DFT results

crystal; case; method; remark; result
reaction Pt(CH3)2(CO)2* → Pt(CH3)(CO)2* + CH3* on Si-terminated PtSi(011) (axes b < a < c) precovered with 15.8 Si per nm²; 1.58 nm² cell; harmonic transition-state theory on r2SCAN+rVV10//rev-vdW-DF2; "the same calculation in rev-vdW-DF2 missed its lab check on clean surfaces' barriers; the surface itself rearranges; the barrier may be too high, as the path starts above the reactants' lowest state; the search may have missed a lower arrangement of the layer; may be too fast, as any rise to the separated fragments isn't counted"; "base-10 logarithm of the forward reaction rate constant in s⁻¹ at 200 °C 5.0; base-10 logarithm of the forward reaction rate constant in s⁻¹ at 300 °C 6.1; base-10 logarithm of the forward reaction rate constant in s⁻¹ at 400 °C 6.9"
decomposition of Si2H6* to SiH3SiH2* + H* over silicon-terminated NbSi2(10-12) with preadsorbed chlorine (9.1 atoms/nm²); 1.53 nm² cell; harmonic transition-state theory on optB88-vdW//rev-vdW-DF2; "the same calculation in rev-vdW-DF2 missed its lab check on clean surfaces' barriers; the surface itself rearranges; the layer rearranges into a lower form than its reference; an adsorbed state may be short-lived; it may split as it lands; the layer has a lower arrangement that the search missed; counts from the reactant's rearranged layer; the top may be too high, as its layer is in a higher form than the reactant's; the search may have missed a lower arrangement of the layer; may include a further rebuilding of the surface; the barrier may be far too high, as the top wasn't joined to the reactant; getting through the layer probably has a higher barrier; no saddle, as the path falls straight to the products"; "base-10 logarithm of the forward reaction rate constant in s⁻¹ at 200 °C -1.6; base-10 logarithm of the forward reaction rate constant in s⁻¹ at 300 °C 0.5; base-10 logarithm of the forward reaction rate constant in s⁻¹ at 400 °C 1.9"
MoCl4* → MoCl3* + Cl* on Mo(321) already carrying 5.4 × 10¹⁴ Si adatoms/cm²; 1.11 nm² cell; harmonic transition-state theory on rev-vdW-DF2; "this method missed its lab check on clean surfaces' barriers; it may split as it lands; may be too fast, as any rise to the separated fragments isn't counted"; "base-10 logarithm of the forward reaction rate constant in s⁻¹ at 200 °C 12.2; base-10 logarithm of the forward reaction rate constant in s⁻¹ at 300 °C 12.3; base-10 logarithm of the forward reaction rate constant in s⁻¹ at 400 °C 12.4"
the reaction CH3CH2CH2* → CH3CHCH2* + H* on Mo/Si-terminated tetragonal MoSi2(110); -; harmonic transition-state theory on RPBE//rev-vdW-DF2; -; "base-10 logarithm of the forward reaction rate constant in s⁻¹ at 200 °C 3.2; base-10 logarithm of the forward reaction rate constant in s⁻¹ at 300 °C 5.1; base-10 logarithm of the forward reaction rate constant in s⁻¹ at 400 °C 6.5; log10 of the reverse rate constant in s⁻¹ at 300 °C, per site at unit coverages 6.1"
the reaction CoCl2* → CoCl* + Cl* on Al/Co-terminated CoAl(110) precovered with 6.6 H per nm²; 0.91 nm² cell; harmonic transition-state theory on optB88-vdW//rev-vdW-DF2; "the same calculation in rev-vdW-DF2 missed its lab check on clean surfaces' barriers; the saddle is mainly another motion than the bond's breaking"; "base-10 logarithm of the forward reaction rate constant in s⁻¹ at 200 °C 12.6; base-10 logarithm of the forward reaction rate constant in s⁻¹ at 300 °C 12.6; base-10 logarithm of the forward reaction rate constant in s⁻¹ at 400 °C 12.6; log10 of the reverse rate constant in s⁻¹ at 300 °C, per site at unit coverages 8.3; log10 of the reactive sticking coefficient at 300 °C, neglecting site blocking by the layer 0.0"
Co(CO)3(NO)* → Co(CO)3* + NO* on H-precovered, Si-terminated CoSi2(111) (8.1 H/nm²); 1.12 nm² cell; harmonic transition-state theory on optB88-vdW//rev-vdW-DF2; "the same calculation in rev-vdW-DF2 missed its lab check on clean surfaces' barriers; the layer rearranges into a lower form than its reference; counts from the reactant's rearranged layer; the top may be too high, as its layer is in a higher form than the reactant's; DFT didn't follow the whole path; may be too fast, as any rise to the separated fragments isn't counted"; "base-10 logarithm of the forward reaction rate constant in s⁻¹ at 200 °C 8.1; base-10 logarithm of the forward reaction rate constant in s⁻¹ at 300 °C 8.6; base-10 logarithm of the forward reaction rate constant in s⁻¹ at 400 °C 9.0"
the reaction Zr(C2H5)CpCl2* + H* → ZrCpCl2* + C2H6* on Al-terminated D023-ZrAl3(110); -; harmonic transition-state theory on RPBE//rev-vdW-DF2; "a bond is so stretched that an adsorbate may be little more than its pieces; the barrier may be far too high, as the path may not begin at the reactant's lowest pose; the path may not begin at the reactant's pose"; "common logarithm of the rate constant of the forward reaction in s⁻¹ per site, at 200 °C and unit coverages 5.9; common logarithm of the rate constant of the forward reaction in s⁻¹ per site, at 300 °C and unit coverages 7.1; common logarithm of the rate constant of the forward reaction in s⁻¹ per site, at 400 °C and unit coverages 8.0"
the reaction Ti(CH3CH(CH3)O)4* → Ti(CH3CH(CH3)O)3(CH3C(CH3)O)* + H* on Si-terminated C54-TiSi2(111) precovered with 7.7 CH3 per nm²; 1.82 nm² cell; harmonic transition-state theory on r2SCAN+rVV10//rev-vdW-DF2; "the same calculation in rev-vdW-DF2 missed its lab check on clean surfaces' barriers; the surface itself rearranges; an adsorbed state may be short-lived; a lower path may have been missed; may be too fast, as any rise to the separated fragments isn't counted"; "base-10 logarithm of the forward reaction rate constant in s⁻¹ at 200 °C -8.4; base-10 logarithm of the forward reaction rate constant in s⁻¹ at 300 °C -4.6; base-10 logarithm of the forward reaction rate constant in s⁻¹ at 400 °C -2.0"